First-principles data

Within r2SCAN+rVV10 shifted to the HSE06 gap, Ba₂CuNpS₅ [Cmc2₁] is found to have a refractive index for 589 nm light polarised parallel to the a-axis of 2.52, a n_b(589 nm) of 2.33 and a refractive index along the c axis at 589 nm of 2.22.
Within r2SCAN shifted to the HSE06 gap, BiNF₃ [C2/c] is found to have a real part of the refractive index at 589 nm with the electric field 32° off the a axis of 1.61, a refractive index (589 nm, 46° from c) of 1.64 and a n_b(589 nm) of 1.71.